compound & symmetry & case & method & remark & result \\
\hline
CsLiZnSe2 & I-4m2 & - & HLE16 & - & relative permittivity ε$_{r}$ (electronic contribution, averaged over directions) 3.913; directionally averaged long-wavelength refractive index 1.978 \\
2H-YCuO2 & P63/mmc & - & GGA-PBEsol & without LO-TO splitting & top zone-centre optical mode 730 1/cm \\
ordered Mg$_{0.25}$Hg$_{0.75}$S$_{0.75}$Te$_{0.25}$ & Pmn2$_{1}$ & in the unit cell of CdHg$_{3}$S$_{3}$Te & r²SCAN & without LO-TO splitting & top zone-centre optical mode 323 1/cm \\
Sn4Si3C & P3m1 & - & GGA-PBEsol & - & Debye temperature from elastic wave velocities 310.7 K \\